First-principles data

## HfSiO4 in I41/amd, interstitial C, with the pure elements as reservoirs
HSE06 results
remark: a lower state may be missing; not checked against measurements
energy of defect formation with the Fermi level at the gap centre: 7.06 eV
stable charge state q at midgap E$_F$: 0.00 e
defect formation energy ΔH$_D$,q (q = +4, E$_F$ = E$_V$): -6.23 eV
defect formation energy ΔH$_D$,q (q = +2, E$_F$ = E$_V$): 0.03 eV
defect formation energy ΔH$_D$,q (q = 0, E$_F$ = E$_V$): 7.06 eV
defect formation energy ΔH$_D$,q (q = -1, E$_F$ = E$_V$): 11.27 eV

## As2Se3 in C2/m, F on Se's site, on the 4i site with 3 As neighbours at a mean 2.64 Å, with the pure elements as reservoirs
r2SCAN+rVV10 with HSE06 band edges results
remark: not checked against measurements
energy of defect formation with the Fermi level at the gap centre: -2.15 eV
stable charge state q at midgap E$_F$: 1 e